Calculated properties

- W2ReMoS6Se2, isolated sheet: r²SCAN+SOC (remark: doubtful: it includes the strain energy of another functional's geometry) E_mix (reference: WMoS3Se and WReS3Se sheets of the same type) 4.082 meV atom⁻¹